A neutral O interstitial in BaCaLa2Rh (P4/mmm) (30-atom cell) was studied in OFR2, where its average DOS within approximately ±0.4 eV of the Fermi level equals 1.024 states/eV per atom.
Ba$_{3}$LiZn$_{2}$Cd$_{3}$Ga$_{6}$ (C2) was studied in r2SCAN meta-GGA, where its average DOS within approximately ±0.4 eV of the Fermi level equals 0.465 states/eV per atom and its ΔH$_{mix}$ relative to BaZnCdGa$_{2}$ (Imm2) and BaLiCdGa$_{2}$ (Imm2) equals -0.262 meV per atom.
The point defect Ti$_{Ta}$ in Ta$_{2}$CoAl$_{3}$ (R$\bar{3}$m) (1 out of 8) was studied in GGA-PBEsol, where its average DOS within approximately ±0.4 eV of the Fermi level equals 0.794 states/eV per atom.
Within AM05, Mg$_{2}$ScZrAu$_{2}$Ag$_{2}$ (P$\bar{4}$m2) is found to have an average DOS within approximately ±0.4 eV of the Fermi level of 0.556 states/eV per atom.
ScCoFeSi$_{2}$ (I$\bar{4}$m2) was studied in GGA-PBEsol, where its average DOS within approximately ±0.4 eV of the Fermi level equals 0.650 states/eV per atom.
Within GGA-PBEsol, the neutral point defect V$_{I}$ in Pb$_{2}$AsI (R3m) (28-atom simulation cell) is found to have an average DOS within approximately ±0.4 eV of the Fermi level of 0.198 states/eV per atom.
A neutral C vacancy (site 4 of 5) in HfZr3WC5 (R3m) (30-atom cell) was studied in HSE06 hybrid DFT, where its average DOS within approximately ±0.4 eV of the Fermi level equals 0.152 states/eV per atom.
K2Ni4TeSe3 (Amm2) was studied in MS1, where its average DOS within approximately ±0.4 eV of the Fermi level equals 0.724 states/eV per atom.
Zr substituting for Ti (site 1 of 3) in HfTi5N5 (C2/m) (10% Zr) was studied in r2SCAN+SOC, where its average DOS within approximately ±0.4 eV of the Fermi level equals 0.453 states/eV per atom.
Within GGA-PBEsol, the neutral point defect V$_{Si}$ in YRhPtSi$_{2}$ (I$\bar{4}$m2) (25-atom simulation cell) is found to have an average DOS within approximately ±0.4 eV of the Fermi level of 0.483 states/eV per atom.
Within GGA-PBEsol, the neutral point defect Ar$_{i}$ in MnNiSe$_{2}$ (P$\bar{3}$m1) (36-atom simulation cell) is found to have an average DOS within approximately ±0.4 eV of the Fermi level of 0.656 states/eV per atom, a spin polarization near E$_{F}$ of 1.20 %, a total spin moment per cell of 24.62 μB and a max. atomic spin moment m$_{s}$ of 3.457 μB.
The point defect W$_{Nb}$ (site 3 of 3) in 4Ha-niobium diselenide (1 out of 12) was studied in HISS, where its average DOS within approximately ±0.4 eV of the Fermi level equals 0.578 states/eV per atom.